Calculated properties

## MgPtPdAl(110) surface (space group F-43m, no. 216), 8.7-Å-thick slab
PBEsol results
WF: 4.49 eV

## Y₆AlSb₂(10-10) surface (space group P-62m, no. 189), 7.1-Å-thick slab
HSE06 results
WF: 3.03 eV

## Mn₆Co₅Pt(001) surface (space group Immm, no. 71), 6.1-Å-thick slab
HSE06 results
WF: 4.00 eV

## WNiSi(001) surface (space group Pnma, no. 62), 10.4-Å-thick slab
r²SCAN+rVV10 results
WF: 4.66 eV